Calculated properties

Compound, Symmetry, Method, Elastic stiffness c44 [GPa], ν (Hill average), Longitudinal sound speed in the polycrystalline material [km s⁻¹], Transverse sound velocity v_t of the polycrystalline aggregate [km s⁻¹], θ_D from the mean sound velocity [K]
P1 Rh1 Te1, P213, PBEsol, 74.14, 0.251, 5.838, 3.368, 424.2